Calculated properties

Formula, Symmetry, System, Functional, Remark, Result
Ni(111) (clean surface), -, "ordered monolayer of the thiol C12H10S (R-SH → RS* + ½ H2, R = biphenyl-4-yl)", BEEF-vdW on rev-vdW-DF2 geometries, this kind of calculation missed its lab check, "surface coverage that minimizes the energy per molecule (out of 3.21, 3.85 and 4.81) 3.21 molecules/nm²"
zinc-blende boron arsenide, -, "titanium substitutional on boron (TiB), neutral charge state, 1 unpaired electron, off-site Ti, resembling a vacancy–interstitial pair", HSE06 (partly with r²SCAN force constants) + T-matrix, "not checked against measurements; leaves out scattering by the defect's spin or reorientation; rough, as its electronic state depends on the k-points", "lowest-lying phonon scattering resonance frequency, phase-shift derived, sharp or broad 2.7 THz"
a-HfO2 on a-In3GaZn2O8, -, Hf atom (bonded to 6 O at 1.96 to 2.41 Å; 2.1 Å from the defect's centre; 5.2 Å into the amorphous HfO2 from the other interface) at an O vacancy (charge 0; 5.5 Å into the amorphous HfO2 from the interface) in a stack, DFT-HSE06, one small model of the interface, ground-state IAO charge of Hf 1.21 e
Ru (ruthenium), P63/mmc, "periodically ordered alloy containing 1 Os_Ru per 16 Ru lattice sites, neutral Ru15Os supercell, space group P-6m2, uniaxial tension along [0001], all other stress components relaxed", DFT-r2SCAN, -, true stress at 10.4% elongation 44.7 GPa; true stress at 10.9% elongation 44.4 GPa; true stress at 12.5% elongation 43.7 GPa; true stress at 15% elongation 41.5 GPa
Mo(110) surface with a 1/2 ML (2×1) oxygen overlayer in threefold sites, -, "surface Mo atom (bonded to O and 10 Mo, and to F of the adsorbate; 1.1 Å below the adsorbate-free surface's top heavy atom) beside intact adsorbed CF2, at a coverage of 0.89/nm²", r²SCAN ΔSCF on r²SCAN+rVV10 geometries, "its lab check passed, but had no case like this", "EB(Mo 3d5/2) (EF = 0, calibrated to one experimental line) 228.14 eV; XPS chemical shift of Mo 3d5/2 from the substrate component 0.24 eV; Mo 3d5/2 BE shift from the substrate line (initial-state part only) 0.38 eV; relaxation contribution to the Mo 3d5/2 chemical shift with respect to the substrate peak -0.14 eV"
4H-silicon carbide, -, "pair made of an aluminum substitutional on silicon and the oxygen interstitial (Al_Si–O_i), most stable geometry for each charge state", DD-r²SCAN, not checked against measurements, "ε(-/0) − Ev 1.58 eV; pressure coefficient of the (0/-1) charge transition level with respect to the valence band edge 5 meV/GPa; d(EC − ET)/dp, 0/-1 level -2 meV/GPa"
the gas-phase protolysis MoO2(acac)2 + HCl → MoO2(acac)Cl + Hacac, -, "Hacac: acetylacetone (enol), acac: acetylacetonate", ωB97X-D3(BJ), -, reacting Mo-O bond length in reactant 1 2.00 angstrom; MBO of the reacting Mo–O bond in reactant 1 0.95; Hirshfeld partial charge on the Mo atom of the first reactant 0.93 e; d(H–Cl) of the reacting bond in the second reactant 1.28 angstrom; Mayer bond index for the H-Cl bond that reacts in the second reactant 0.99
Sn adatom on suspended single-layer 1H-MoS2 with a single Re_Mo substitution, -, -, RPBE on r²SCAN+rVV10 geometries, not checked against measurements; a trap on the path costs more to leave, "permeation barrier across the sheet, referenced to the landing site 5.59 eV"
antimony adatom on rhenium (0001), -, -, RPBE, the same calculation in r2SCAN+rVV10 missed its lab check on barriers, adatom migration barrier for hopping in the most favourable direction 0.118 eV
AlH2(CH3) on Al-terminated NiAl(100), -, -, detailed balance with unit sticking on RPBE//rev-vdW-DF2, the same calculation in rev-vdW-DF2 missed its lab check on binding energies, log10 of the rate constant for desorption in s⁻¹ at 200 °C -6.5; log10 of the rate constant for desorption in s⁻¹ at 300 °C -2.5; log10 of the rate constant for desorption in s⁻¹ at 400 °C 0.3
polar orthorhombic (Pca21) Hf0.5Zr0.5O2 with Ho on 6.25% of the cation sites and compensating vacancies on 1.56% of the O sites, -, "stress-free, one quasi-random Hf15Zr15Ho2O63 cell, uniform polarization reversal with the polar and spacer layers swapping roles", DFT-r2SCAN, not checked against measurements, "polarization switching barrier 48.2 meV per formula unit; ΔE between final and initial polarization states, E_final − E_initial, with dopants kept on their original sites 15.6 meV per formula unit; half of the polarisation reversal 2P_s along the c-axis 46.8 μC cm⁻²"
the third transition state in the aqueous cleavage of the Si-O bond of Si(OH)2F-OSiH3 (a cluster model of SiO2) by HF, -, "4 further explicit waters, etchant at 1 mol/L, associative path; at this point: Si-O breaks", B3LYP-D4/C-PCM, -, Si–O(leaving group) distance 2.182 angstrom; imaginary frequency (absolute value) 129 1/cm